Al8ScEu (space group C2/m, #12) | DFT (PBEsol) | density of electronic states g(E) within roughly 0.2 eV on either side of the Fermi level 0.524 states/eV per atom | DOS spin polarization near E_F 14.26 % | maximum local spin moment 6.671 μB
W2TaMo (space group P4/mmm, #123) | DFT (PBEsol) | density of electronic states g(E) within roughly 0.2 eV on either side of the Fermi level 0.378 states/eV per atom | Fermi velocity averaged over the Fermi surface 7.875 10⁵ m/s | isotropic shear modulus μ (Hill approximation) 127.3 GPa | modulus of elasticity (Hill average) 332.5 GPa | C11 449.4 GPa | C12 223.2 GPa
GaZn2Zr (space group P4/mmm, #123) | DFT (PBEsol) | density of electronic states g(E) within roughly 0.2 eV on either side of the Fermi level 0.311 states/eV per atom | Fermi velocity averaged over the Fermi surface 6.312 10⁵ m/s | isotropic shear modulus μ (Hill approximation) 74.14 GPa | modulus of elasticity (Hill average) 183.1 GPa | C11 199.8 GPa | C12 83.64 GPa
Ni2CoCrB4 (space group Pm, #6), +1.5% biaxial strain in the (001) plane, other dimensions held | DFT (r2SCAN) | density of electronic states g(E) within roughly 0.2 eV on either side of the Fermi level 0.464 states/eV per atom
ZnB4Ge (space group Pmmm), at 9 GPa | DFT (PBE) | density of electronic states g(E) within roughly 0.2 eV on either side of the Fermi level 0.180 states/eV per atom
SnHfSe2Te2, two-dimensional structure, +4.8% biaxial strain in its plane | DFT (r2SCAN) (remark: doubtful) | density of electronic states g(E) within roughly 0.2 eV on either side of the Fermi level 0.223 states/eV per atom
ordered Ni2Ge0.5Si0.5 (space group P-6m2, #187), at 9 GPa | DFT (r2SCAN) | density of electronic states g(E) within roughly 0.2 eV on either side of the Fermi level 0.549 states/eV per atom
GaTaSe4 (space group P2/m), +3% uniaxial strain along [001] | revPBE | density of electronic states g(E) within roughly 0.2 eV on either side of the Fermi level 0.295 states/eV per atom